First-principles data

crystal  symmetry  theory  V/N [A^3/atom]
IrAlO4  I4_1md  DFT (r2SCAN)  9.8